Simulation summary

Y$_2$RhSi$_2$ (yttrium rhodium silicide) (C2/m, no. 12), (010) face, Y$_2$RhSi$_2$ termination above Y$_2$RhSi$_2$ | r2SCAN meta-GGA | outer atoms move out from slab middle (Y) -0.04 Å | outer atoms move out from slab middle (Rh) -0.21 Å | outer atoms move out from slab middle (Si) 0.00 Å
Y-Rh-In compound Y$_2$Rh$_2$In$_3$ (C2/m, no. 12), (31$\bar{1}$) face, Rh termination above Y | r2SCAN meta-GGA | outer atoms move out from slab middle (Rh) -0.37 Å
Sc$_2$O$_2$S (P6$_3$/mmc, no. 194), (0001) face, O termination above Sc | r2SCAN meta-GGA | outer atoms move out from slab middle (O) 0.04 Å
LaPtSi$_2$ (lanthanum platinum silicide) (Cmcm, no. 63), (001) face, LaPtSi$_2$ termination above LaPtSi$_2$ | r2SCAN meta-GGA | outer atoms move out from slab middle (La) -0.01 Å | outer atoms move out from slab middle (Pt) -0.06 Å
Li2MnSiO4 (Pmn21), (120) surface, ending in Li over MnO, O and LiO | r2SCAN+U | outer atoms move out from slab middle (Li) -0.13 Å
rock-salt NaBr, (110) face, a half layer of NaBr termination above NaBr | r2SCAN+rVV10 | outer atoms move out from slab middle (Na) -0.20 Å | outer atoms move out from slab middle (Br) 0.01 Å
D022 TaNi3 (I4/mmm), (112) surface, ending in TaNi3 over TaNi3 | r2SCAN meta-GGA | outer atoms move out from slab middle (Ni) -0.03 Å | outer atoms move out from slab middle (Ta) -0.08 Å
CaLa$_2$Se$_3$ (calcium lanthanum selenide) (P$\bar{3}$m1, no. 164), (10$\bar{1}$0) face, a half layer of CaSe termination above LaSe | r2SCAN+rVV10 | outer atoms move out from slab middle (Ca) -0.30 Å | outer atoms move out from slab middle (Se) 0.00 Å
YIrO4 (P21/c), (001) surface, ending in O over Y | r2SCAN meta-GGA | outer atoms move out from slab middle (O) -0.07 Å
Sr-Zn-In compound Sr$_3$Zn$_2$In$_4$ (C2/m, no. 12), (010) face, Sr$_3$Zn$_2$In$_4$ termination above Sr$_3$Zn$_2$In$_4$ | r2SCAN meta-GGA | outer atoms move out from slab middle (Sr) 0.05 Å | outer atoms move out from slab middle (Zn) -0.13 Å
rankinite (Ca$_3$Si$_2$O$_7$), (010) face, Ca termination above Ca, Ca and 3 O | r2SCAN meta-GGA | outer atoms move out from slab middle (Ca) -0.54 Å
Na6ZnSn2 (C2/m), (001) surface, ending in Na over Na and Sn | r2SCAN meta-GGA | outer atoms move out from slab middle (Na) -0.32 Å